Simulation summary

Interstitial C next to interstitial O in 4H-SiC (P63mc) (net spin 1 μB at charge +1 and 0 μB at charge 0) was studied in r²SCAN (remark: other motions may carry the capture; such barriers missed their lab check, and real ones can be far lower), where its Marcus capture barrier (electron capture at charge +1) equals 0.02 eV.
Within r²SCAN molecular dynamics, the recoil ejection of WF from the surface of initially bare W(110), then modified (added F: 3.5 per nm²) (kick along the outward normal to the group WF as a whole with ligands that it shared with its neighbours, which has 10 W-W and 1 F-W bonds to the surface and whose W lies 1.57 Å below the highest atom, 0.85 nm² cell at 0 K, one trajectory after a recoil of 11.69 eV) is found to have a force pulling the WF back (at 16.15 fs) of 3.53 eV/Å, a force pulling the WF back (at 33.42 fs) of 3.24 eV/Å, a force pulling the WF back (at 49.95 fs) of 4.19 eV/Å, a force pulling the WF back (at 72.26 fs) of 3.73 eV/Å, a force pulling the WF back (at 96.81 fs) of 3.25 eV/Å and a force pulling the WF back (at 131.26 fs) of 2.28 eV/Å.
Within DD-r²SCAN, S incorporated on the O sublattice complexed with a native O interstitial (S_O–O_i) in β-Ga2O3 (ground-state configuration in each charge state) (remark: the pair may not be bound; its two charges lie on unlike sites or axes; not checked against measurements) is found to have a transition level above valence band (0/-2) of 4.88 eV, a pressure coefficient of the transition level's height above the valence band (0/-2) of 35 meV/GPa and a pressure coefficient of the transition level's depth below the conduction band (0/-2) of 10 meV/GPa.
Within PBEsol ΔSCF on r²SCAN+rVV10 geometries, a C atom (bonded to H and 2 N; C-N 1.32 to 1.34 Å) of intact adsorbed 1,2,4-triazole on bare Co(0001) (coverage 1.19 per nm²) (remark: its lab check passed, but had no case like this; a charge-transfer final state, so the main line may lie higher) is found to have a core-level C 1s binding energy (from the Fermi level, calibrated to one measured line) of 286.28 eV.
the reaction cyclo[CCCHCHCH]* → CHCHCHCC* on Al/Cu-terminated η2-CuAl(001) (axes b < c < a) was studied in rev-vdW-DF2, where its C-C distance in the transition state (breaking bond) equals 2.27 Å, its magnitude of the transition state's imaginary frequency (rigid slab) equals 341 cm-1, its net Bader charge on the adsorbate in the transition state equals -2.27 e and its zero-point correction to the forward barrier equals -0.10 eV.
Within DD-PBE0 on HSE06 geometries, Y incorporated on the Al sublattice complexed with an Al vacancy (Y_Al–V_Al) in AlN (-2 charge state, S = 1/2, symmetry close to Cs) is found to have a net spin on all the Al atoms of 0.00 electrons, a net spin on all the N atoms of 1.00 electrons and a net spin on all the Y atoms of 0.00 electrons.
the aqueous cleavage of the Si-Ge bond of SiH2(GeH3)-GeH3 (a cluster model of SiGe) by OH⁻ (4 further explicit waters, etchant at 1 mol/L, an alternative to the lowest path found, direct path with no adduct) was studied in r²SCAN-D4/SMD//B3LYP-D4 (remark: this method missed its lab check; ωB97M-V's barriers for Ge and SiGe are far above those from measured etch rates), where its Gibbs energy barrier at 25 °C (largest rise from the reactants or any minimum reached first) equals 56.5 kJ/mol.
Ti incorporated on the Ni sublattice (Ti_Ni) in NiSi2 (Fm-3m) was studied in RPBE (remark: not checked against measurements; the real crystal may never be dilute in its defects; only metastable, as the same atoms are lower as a pair), where its formation energy relative to that of Ti's most stable site (extreme Si-rich limit, where a native defect costs no energy) equals 0.29 eV.
Within rev-vdW-DF2, the reaction ZrBr* + H* → Zr* + HBr* on Al-terminated D023-ZrAl3(110) (remark: this method puts whole depositions too far uphill) is found to have a reaction energy (each species adsorbed separately) of 2.63 eV.
The etch step (*Ge)2(*GeH)Ge(SH) + HF(g) → (*Ge)2(*GeH)GeF + H2S(g) (HF replacing SH) on (2×1)-reconstructed Ge(100) surface with one SH/H pair on every dimer and all SH on the same side of the row (Ge site (starting bonds S 2.27, Ge 2.45, Ge 2.46, Ge 2.51 Å) whose 2.27 Å bond is broken, cell area 1.28 nm²) was studied in r²SCAN+rVV10, where its change in the cell's outward dipole (at the transition state, from the surface before the step) equals 0.21 e Å, its Hirshfeld charge of the reacting Ge atom (at the transition state) equals 0.14 e, its Hirshfeld charge of the reacting S atom (at the transition state) equals 0.06 e, its Hirshfeld charge of the reacting F atom (at the transition state) equals -0.27 e, its Hirshfeld charge of the reacting H atom (at the transition state) equals 0.06 e and its change in the cell's outward dipole (after the step, with any gaseous product gone, from the surface before the step) equals -0.04 e Å.
Within r²SCAN with semicore states, a Ga atom (bonded to 5 O at 1.93 to 1.99 Å) in amorphous Ga-Zn oxide (Ga:Zn = 5:1) (defect-free, quenched sample 4) (remark: such values missed their lab check; a learned potential made the glass) is found to have a quadrupole coupling C_Q of ⁷¹Ga of 24.9 MHz.
gaseous GaMe2(OSiMe3) (name: dimethyl(trimethylsiloxo)gallium) was studied in G0W0@ωB97X-D3(BJ)//ωB97X-D3(BJ) (remark: not checked against measurements), where its binding energy of occupied level 14 (counted from the highest, with levels of like energy grouped) equals 22.2 eV, its binding energy of occupied level 15 (counted from the highest, with levels of like energy grouped) equals 22.7 eV, its binding energy of occupied level 16 (counted from the highest, with levels of like energy grouped) equals 25.8 eV and its binding energy of occupied level 17 (counted from the highest, with levels of like energy grouped) equals 29.1 eV.
The band of the scissor of NH2 bonded to Si (the higher in wavenumber of 2 such; one mode per cell) at the reacting site after the step Ru(chd)(CO)3 → Ru(chd)(CO)2* + CO (chd = 1,3-cyclohexadiene) on β-phase Si3N4 (0001) surface with areal densities of 6.0 NH2/nm² and 6.0 NH/nm² (slab model with a cell area of 1.5 nm²) was studied in r²SCAN+rVV10 (remark: such values missed their lab check in r2SCAN+rVV10; the product may have lower forms), where its harmonic wavenumber equals 1567 cm-1 and its harmonic wavenumber with D in place of H equals 1165 cm-1.
Within transition-state theory on RPBE//r²SCAN+rVV10, the reaction AsH3(g) + Cl* → AsH2* + HCl(g) (exchange with a surface group; the two bonds swap partners) at a surface Sn atom next to Ge on (2×1) phase of Cl-covered Ge(001) (2.56 nm² simulation cell) (remark: not checked against measurements) is found to have a log10 of the rate of crossing the barrier in s⁻¹ (from the gas at 1 Torr, per free site, 300 °C) of -11.2, a log10 of the rate of crossing the barrier in s⁻¹ (from the gas at 1 Torr, per free site, 400 °C) of -9.2 and a log10 of the rate of crossing the barrier in s⁻¹ (from the gas at 1 Torr, per free site, 500 °C) of -7.7.
Within r²SCAN, an O atom (neighbours Zn at 1.98 Å (which has 4 O), In at 2.09 Å (5 O), In at 2.15 Å (5 O), In at 2.43 Å (5 O); 2.58 Å from the defect) at interstitial H (charge -1; as H on metal; nearest metals Zn at 1.8 Å, In at 1.8 Å, In at 2.7 Å, Zn at 3.3 Å and Zn at 3.3 Å) in amorphous In-Ga-Zn oxide (In:Ga:Zn = 3:2:1) (remark: not checked against measurements; a learned potential made the glass; usually not the lowest form at this charge; without the cell's charged background, about 0.2 eV higher per unit of positive charge; with the core hole its sign may differ) is found to have an initial-state O 1s binding-energy shift (relative to its element's mean in the defect-free film) of 0.02 eV and an initial-state O 1s binding-energy shift (relative to the same atom without the defect) of -0.56 eV.
Within rev-vdW-DF2, the reaction Cu(hfac)(cod)* → Cu(cyclo[CCH2CH2CHCHCH2CH2CH])(hfac)* + H* on Al-terminated θ-CuAl2(001) precovered with 1.6 hfac per nm² (1.83 nm² cell, cod: 1,5-cyclooctadiene, hfac: hexafluoroacetylacetonate) (remark: the barrier may be far too high, as the path may not begin at the reactant's lowest pose; the surface itself rearranges; the layer rearranges into a higher form than its reference, and a lower one may exist) is found to have a C-H distance in the transition state (breaking bond) of 1.60 Å, a magnitude of the transition state's imaginary frequency (rigid slab) of 1135 cm-1, a net Bader charge on the adsorbate in the transition state of -3.35 e and a zero-point correction to the forward barrier of -0.19 eV.